| crystal | space group | method | bulk modulus [GPa] |
|---|---|---|---|
| AlNi2Ge3 | P-4m2, No. 115 | PBEsol | 126 |
| ZnRh4Si2 | P4/mmm, No. 123 | r2SCAN | 229 |
| Cu2HgSiTe2Se2 | Fmm2 | r2SCAN | 57 |
| langasite-type NbFe3Sr3Si2O14 | - | r2SCAN+U | 96 |
| Pb3Gd | Pm-3m, No. 221 | r2SCAN | 54 |
| L10 iron palladium | P4/mmm, No. 123 | r2SCAN | 179 |
| AcAs | Fm-3m, No. 225 | r2SCAN | 64 |
| lithium nickel orthosilicate | Pmn21, No. 31 | r2SCAN+U | 100 |
| InMgAgTe3 | Cm, No. 8 | r2SCAN+rVV10 | 42 |
| Cd2Na | P6/mmm, No. 191 | PBEsol | 33 |
| V2PdN | P63/mmc | r2SCAN | 233 |
| SnY4Te3 | Cmmm, No. 65 | LDA | 69 |
| potassium dithionate | P321, No. 150 | r2SCAN+rVV10 | 20 |
| BiMg3Sb | P3m1, No. 156 | r2SCAN+rVV10 | 45 |
| Li2Ni2C | P4/mmm | r2SCAN | 108 |
| V3AsN | Cmcm, No. 63 | PBEsol | 216 |